When the pre-reactive complex of the abstraction MoOCl₃ + SiCl₃ → MoOCl₂ + SiCl₄ in the gas phase (2S+1 = 3) is calculated with ωB97X-D3(BJ), the Mo-Cl distance (bond that the reaction breaks) is 2.28 Å, the Mo-Cl Mayer bond order (bond that the reaction breaks) is 1.00, the Si-Cl distance (bond that the reaction forms) is 3.13 Å and the Si-Cl Mayer bond order (bond that the reaction forms) is 0.08. We ran ωB97X-D3(BJ) on the gas-phase TS for protolytic formation of Mo(CH₃O)₃Cl₂ from Mo(CH₃O)₂Cl₃ and CH₃OH with release of HCl (doublet-state reaction) and found that its Mo-Cl distance (breaking bond) is 2.98 Å, its Mo-Cl Mayer bond order (breaking bond) is 0.35, its H-O distance (breaking bond) is 1.59 Å, its H-O Mayer bond order (breaking bond) is 0.11, its Mo-O distance (forming bond) is 1.95 Å and its Mo-O Mayer bond order (forming bond) is 0.77. When the gas-phase ligand exchange Mo((CH3)3CN)2Cl2 + BH3 → MoH((CH3)3CN)2Cl + BH2Cl is calculated with ωB97X-D3(BJ), the Mo-Cl distance (reacting bond in the first reactant) is 2.29 Å, the Mo-Cl Mayer bond order (reacting bond in the first reactant) is 0.93, the Hirshfeld charge on the Mo in the first reactant is 0.70 e, the B-H distance (reacting bond in the second reactant) is 1.20 Å, the B-H Mayer bond order (reacting bond in the second reactant) is 0.98 and the Hirshfeld charge on the B in the second reactant is 0.18 e. When the gas-phase protolysis Mo(CH3O)Cl3 + CH3OH → Mo(CH3O)2Cl2 + HCl is calculated with ωB97X-D3(BJ), the Mo-Cl distance (reacting bond in the first reactant) is 2.25 Å, the Mo-Cl Mayer bond order (reacting bond in the first reactant) is 1.05, the Hirshfeld charge on the Mo in the first reactant is 0.68 e, the H-O distance (reacting bond in the second reactant) is 0.96 Å and the H-O Mayer bond order (reacting bond in the second reactant) is 0.98. When the insertion MoCl₅(g) + SiHCl(g) → Mo(SiHCl₂)Cl₄(g) is calculated with ωB97X-D3(BJ), the Mo-Cl distance (reacting bond in the first reactant) is 2.28 Å, the Mo-Cl Mayer bond order (reacting bond in the first reactant) is 1.13 and the Hirshfeld charge on the Mo in the first reactant is 0.65 e. When the gas-phase abstraction Mo((CH3)3CN)2Cl2 + H → Mo((CH3)3CN)2Cl + HCl is calculated with ωB97X-D3(BJ), the Mo-Cl distance (reacting bond in the first reactant) is 2.29 Å, the Mo-Cl Mayer bond order (reacting bond in the first reactant) is 0.93 and the Hirshfeld charge on the Mo in the first reactant is 0.70 e. When the reactant complex of the gas-phase protolysis Mo((CH3)3CN)2Cl2 + N2H4 → Mo((CH3)3CN)2(NH2NH)Cl + HCl (multiplicity: singlet) is calculated with ωB97X-D3(BJ), the Mo-Cl distance (bond that the reaction breaks) is 2.37 Å, the Mo-Cl Mayer bond order (bond that the reaction breaks) is 0.87, the H-N distance (bond that the reaction breaks) is 1.02 Å, the H-N Mayer bond order (bond that the reaction breaks) is 0.98, the Mo-N distance (bond that the reaction forms) is 2.31 Å and the Mo-N Mayer bond order (bond that the reaction forms) is 0.49.